Calculated properties

When La2Co2GeSi (space group #99) is calculated with MACE-MPA-0 (machine-learned potential), the bulk elastic modulus is 51 GPa.
When Sc3As2Se (space group #71) is calculated with PBEsol, the bulk elastic modulus is 92 GPa.
We ran PBEsol on Ba2Sr2ZnCd intermetallic (space group #38) and found that its bulk elastic modulus is 18 GPa.
When Pt8Pd intermetallic (space group #139) is calculated with PET-OMat-S (machine-learned potential), the bulk elastic modulus is 239 GPa.
We ran r2SCAN on MgCdGe2P4 (space group #82) and found that its bulk elastic modulus is 73 GPa.
When SbAlSe3 (space group #160) is calculated with LDA, the bulk elastic modulus is 43 GPa.
We ran PBEsol on ZrSiC2 (space group P63mc) and found that its bulk elastic modulus is 166 GPa.
When Li2Nb2Se3Te (space group #156) is calculated with PBEsol, the bulk elastic modulus is 68 GPa.
We ran PBEsol on BaInSiF (space group #129) and found that its bulk elastic modulus is 46 GPa.
When kesterite MgCu2SnSe4 is calculated with SevenNet-0 (machine-learned potential), the bulk elastic modulus is 49 GPa.
When zirconium tungsten tin sulfide (ZrWSn2S8) (space group #12) is calculated with PBEsol, the bulk elastic modulus is 33 GPa.
When CaZr2Ni2 intermetallic (space group #139) is calculated with HISS, the bulk elastic modulus is 90 GPa.
When Rb3AgBr2 (space group I4/mmm) is calculated with PBEsol, the bulk elastic modulus is 11 GPa.
When Nb5Pt intermetallic (space group #65) is calculated with HSE06, the bulk elastic modulus is 207 GPa.
When MgScCu2 intermetallic (space group #123) is calculated with PET-OMat-S (machine-learned potential), the bulk elastic modulus is 72 GPa.
When Cu2HgGeS2Te2 (space group #42) is calculated with PBEsol, the bulk elastic modulus is 63 GPa.